MgCd3Se2Te2 (Amm2) was studied in DFT (LDA), where its formation energy equals -0.58 eV/atom. Within DFT-HSE06, Ru5Ir (P-62m) is found to have a formation energy of -0.04 eV/atom. Within DFT-PBEsol, BaScCuS3 (Cmcm) is found to have a formation energy of -1.73 eV/atom. Within DFT-PBEsol, NbRuAl (Cmcm) is found to have a formation energy of -0.38 eV/atom. Within DFT-r2SCAN, Sc6PtAl2 (P-62m) is found to have a formation energy of -0.57 eV/atom. Within WC, PtPd3 (P-6m2) is found to have a formation energy of 0.01 eV/atom. Within PET-MAD-S 1.6 (machine-learned potential), ordered In0.25Ga0.75As (P-4m2) is found to have a formation energy of -0.41 eV/atom. LaCuZn2Al (Imm2) was studied in OFR2 (remark: doubtful: it includes the strain energy of another functional's geometry), where its formation energy equals -0.37 eV/atom.